| Crystal | Case | Theory | Remark | Result |
|---|---|---|---|---|
| reaction Sc(Me-amd)* → Sc(CH3NC(CH3)NCH2)* + H* on Al/Sc-terminated Al3Sc(111) | Me-amd: N,N'-dimethylacetamidinate | r²SCAN+rVV10//rev-vdW-DF2 | this method puts whole depositions too far uphill | reaction energy (each species adsorbed separately) 0.07 eV |
| reaction Ti(N(CH3)2)2(NH)* + H* → Ti(N(CH3)2)(NH)* + HN(CH3)2* on N/Ti-terminated TiN(100) | - | r²SCAN+rVV10//rev-vdW-DF2 | this method puts whole depositions too far uphill | reaction energy (each species adsorbed separately) 0.78 eV |
| the reaction cyclo[C(CHCH2)CHCHCHCHCH]* → cyclo[C(CHCH)CHCHCHCHCH]* + H* on Mo(111) | - | rev-vdW-DF2 | not checked against measurements | reaction energy (each species adsorbed separately) -0.03 eV |
| the reaction Al(Me-amd)Cl2* → Al(Me-amd)Cl* + Cl* on Al/Ni-terminated NiAl(110) | Me-amd: N,N'-dimethylacetamidinate | optB88-vdW//rev-vdW-DF2 | this method puts whole depositions too far uphill | reaction energy (each species adsorbed separately) 0.34 eV |
| amorphous SiCN:H dielectric whose H atomic fraction is 39% (represented by Si36N22C28H54) | reaction Si-C + NH3 → Si-NH2 + H-C of one molecule with one Si-C bond, one typical scissile bond of 1.85 Å, first coordination shell of the attacked Si: 1 H, 1 N, 2 C, of the leaving C: 1 H, 3 Si at 106°, 110° and 116° from the bond | r²SCAN+rVV10 | this method missed its lab check on reaction energies; the glass is a bond-switching model | reaction energy (from the free gas and the empty glass, negative if favourable) 1.09 eV |
| SiH2SiH2_ad → 2 SiH2_ad on Co/Si-terminated CoSi(100) | - | RPBE//rev-vdW-DF2 | not checked against measurements | reaction energy (each species adsorbed separately) 0.32 eV |
| bare W(110) | reaction HfCl4 → HfCl4* (between the inhibitors) at a full inhibitor layer of diethyl disulfide (bound by Et2S2 → 2 C2H5S*; 2.7 per nm²), less one molecule per cell,, 1.48 nm² cell | optB88-vdW//r²SCAN+rVV10 | not checked against measurements; the inhibitors move aside, over an unknown barrier | reaction energy (from the separated reactants to the adsorbed products) -2.16 eV |
| otherwise clean GaN(10-10) surface | reaction H* + H* → H2(g) (recombinative desorption) at two top atoms that surface each other across a trough (Ga-H and N-H), in-plane supercell area 1.32 nm² | r²SCAN+rVV10 | not checked against measurements | reaction energy (to the separated products) 1.44 eV; reaction energy (to the adsorbed products, before desorption) 1.28 eV; desorption energy of the gaseous product 0.17 eV |
| conversion of adsorbed IrCl(CO)3 and adsorbed AlCl3 into adsorbed Ir(CO)3 and adsorbed AlCl4 on Al/Ir-terminated IrAl(110) | - | optB88-vdW//rev-vdW-DF2 | this method puts whole depositions too far uphill | reaction energy (each species adsorbed separately) -0.12 eV |
| clean Ru(0001) | reaction C4H9S* → C4H8 + SH* at a full inhibitor layer of butanethiol (bound by BuSH → C4H9S* + ½ H2; 5.7 per nm²), in-plane cell area 1.57 nm² | RPBE//r²SCAN+rVV10 | r2SCAN+rVV10 missed its lab check on layers' densities and losses; the product isn't quite the equation's | reaction energy (to the adsorbed products) 0.43 eV; reaction energy (to the separated products) -0.19 eV |
| the reaction SiCl3CH3* → CH3* + SiCl3* on Si-terminated tetragonal WSi2(112) | - | rev-vdW-DF2 | not checked against measurements | reaction energy (each species adsorbed separately) -1.17 eV |
| the reaction MoBr* → Mo* + Br* on Mo/N-terminated β-Mo2N(001) | - | RPBE//rev-vdW-DF2 | this method puts whole depositions too far uphill | reaction energy (each species adsorbed separately) 0.60 eV |